| Crystal | Space group | System | Theory | Computed direct gap E_g,dir [eV] |
|---|---|---|---|---|
| ScAgS2(11-20) surface | R3m, #160 | 7.4-Å-thick slab | RPBE | 1.736 |